First-principles data

ordered Mo₀.₅W₀.₅S₃ (P4cc) by DD-r²SCANH+SOC -> calculated E_gap 1.75 eV
V₃B₄ (vanadium boride) (Immm) by DFT-r2SCAN -> maximum distance from V to its first-shell neighbors 2.350 Å
CsRb₂Au₃Sb₂ (cesium rubidium gold antimonide) (R3̄m) by DFT-PBEsol -> harmonic mean of the directional hole effective masses 0.421 m0, G_VRH 9.43 GPa, E_Hill 24.42 GPa, elastic modulus C11 29.82 GPa, elastic modulus C12 11.28 GPa
RuB (ruthenium boride) (P6₃/mmc) by RPA@r²SCAN -> structural energy difference relative to the P6̄m2 form 49.44 meV/atom
V₃Ta₂WC₆ (vanadium tantalum tungsten carbide) (P4mm) by AM05 -> near-Fermi-level density of states (DOS, window half-width ≈ 0.4 eV) 0.478 states/eV per atom
Mg-Ni-Cu compound Mg₂NiCu (Fm3̄m) by optPBE-vdW -> ΔH_f -0.16 eV/atom
D022 VAl3 (I4/mmm), +0.8% uniaxial strain along [100] by DFT-HSE06 (remark: without LO-TO splitting) -> highest-frequency Γ mode without LO–TO splitting 396 1/cm
In₇As₂Sb₅ (R3m) by DFT-r2SCAN -> elastic modulus C44 20.69 GPa, Poisson's ratio from the Hill-averaged bulk and shear moduli 0.288, theoretical Vickers hardness (H_v, empirical model) 3.461 GPa, v_L (polycrystal) 3.720 km/s, speed of sound (shear waves, polycrystal) 2.029 km/s, Debye temperature from elastic constants 209.4 K
Nb₃TiC₄ (niobium titanium carbide) (Cmmm) by DFT-HSE06 -> calculated E_gap 0.00 eV
Ti-W compound TiW₃ (Immm) by DFT-r2SCAN -> mass density 15.71 g/cm³, avg. NN distance r_NN 2.713 Å, cell length a 3.158 Å, lattice parameter b 4.448 Å, c 9.021 Å, average of the 8 shortest interatomic distances from the Ti site 2.763 Å
RbKAuSb (rubidium potassium gold antimonide) (P2₁/m) by BEEF-vdW (remark: doubtful) -> harmonic mean of the directional hole effective masses 1.674 m0
Li-Ru compound LiRu (P6̄m2) by AM05 -> mean atomic volume 13.1 Å³ per atom